Computed values

Formula, Space group, Theory, Remark, Mean density of states in a window of roughly ±0.2 eV centred on E_F [states/eV per atom]
HfTiCu, P4/mmm, r²SCAN+rVV10, "doubtful: the average over energy may be far from the value at the Fermi level itself, and can even change the other way", 0.498